Mo2Mn3Si (P6_3/mmc, hexagonal), double counting: fixed, kelvin: 600 | PBEsol+DMFT at 600 K with a fixed double counting, paramagnetic | paramagnet's gap by DMFT 0.0 eV | mass enhancement by DMFT 2.30 | electronic heat capacity coefficient γ by DMFT, per formula unit 71.7 mJ/(mol K²) | lasting local moment by DMFT 1.30 μB | instantaneous local moment by DMFT 2.31 μB
GdFe3Be2 (P6/mmm), double counting: fixed, bands: r2scan, kelvin: 600 | r2SCAN+DMFT at 600 K with a fixed double counting, paramagnetic | paramagnet's gap by DMFT 0.0 eV | paramagnet's largest lasting local moment along one axis by DMFT 1.10 μB | largest instantaneous local moment along one axis by DMFT 2.01 μB
ThFe2GeC (Cmcm), double counting: fixed, bands: pbesol, kelvin: 600 | PBEsol+DMFT at 600 K with a fixed double counting, paramagnetic | paramagnet's gap by DMFT 0.0 eV | mass enhancement by DMFT 2.00 | electronic heat capacity coefficient γ by DMFT, per formula unit 27.9 mJ/(mol K²) | paramagnet's largest lasting local moment along one axis by DMFT 0.80 μB | largest instantaneous local moment along one axis by DMFT 1.99 μB
ScCoPdSn (P4/nmm, tetragonal), double counting: fixed, bands: r2scan, kelvin: 600 | r2SCAN+DMFT at 600 K with a fixed double counting, paramagnetic | paramagnet's gap by DMFT 0.0 eV | paramagnet's largest lasting local moment along one axis by DMFT 0.56 μB | largest instantaneous local moment along one axis by DMFT 1.42 μB
ScNi3H (Pm-3m, cubic), double counting: fixed, bands: r2scan, kelvin: 600 | r2SCAN+DMFT at 600 K with a fixed double counting, paramagnetic | paramagnet's gap by DMFT 0.0 eV | mass enhancement by DMFT 1.11 | paramagnet's largest lasting local moment along one axis by DMFT 0.00 μB | largest instantaneous local moment along one axis by DMFT 0.96 μB
CuNiO3 (Cmmm), double counting: following, bands: r2scan, kelvin: 600 | r2SCAN+DMFT at 600 K, paramagnetic | paramagnet's gap by DMFT 0.0 eV | paramagnet's largest lasting local moment along one axis by DMFT 0.79 μB | largest instantaneous local moment along one axis by DMFT 1.21 μB
Mo2Fe3Si (P6_3/mmc, hexagonal), double counting: fixed, bands: r2scan, kelvin: 600 | r2SCAN+DMFT at 600 K with a fixed double counting, paramagnetic | paramagnet's gap by DMFT 0.0 eV
SmCoSi (P4/nmm), double counting: fixed, bands: r2scan, kelvin: 600 | r2SCAN+DMFT at 600 K with a fixed double counting, paramagnetic (remark: 4f levels left out; 4f moments left out) | paramagnet's gap by DMFT 0.0 eV | largest instantaneous local moment along one axis by DMFT 1.38 μB